rev-vdW-DF2 predicts that Si-site Ga in tetragonal HfSiC2 (P-4m2, #115) (1 in every 8 substituted) has a computed largest energy gap near the Fermi level of 0.223 eV and a computed HOMO-LUMO gap of 0.000 eV.
LDA predicts that a (11-20)-oriented surface of trigonal CsRbZn2P2 (P-3m1, #164) (6.1 Å thick film) (remark: doubtful: it includes the strain energy of another functional's geometry) has a specific surface energy of 0.53 J/m2.